Crystal  Symmetry  Case  Method  Result
(001)-oriented BaAuSbTe₃ surface  P2₁/m, monoclinic  Te-terminated, with Sb, Te and Ba beneath, from the bulk band edges  HSE06  CBM depth below vacuum 4.27 eV
MgB2C2  Cmce  (001) surface, ending in half a plane of Mg over BC3, B6C2 and BC3, from the bulk band edges  r2SCAN  ionization energy 3.76 eV